r2SCAN+SOC run on Ti4BTe2 [#87], Ti_Te×, 28 atoms per supercell, pure elements as reference (remark: doubtful: it includes the strain energy of another functional's geometry) finished: energy of formation = 2.76 eV
r²SCAN run on Pd2Ti [#139], Cd_Ti, 11.1% Cd-doped finished: DOS near E_F (about ±0.4 eV) = 0.590 states/eV per atom
EAM (force field) run on Pt9TiZr2 [#164] finished: bulk elastic modulus = 159 GPa
LDA run on Sr11Ca [P4/mmm] finished: DOS near E_F (about ±0.4 eV) = 1.556 states/eV per atom